Simulation summary

Compound  Symmetry  Theory  Reciprocal of the direction-averaged inverse hole effective mass [m₀]
LiBiSe2  No. 166  DFT (LDA)  0.596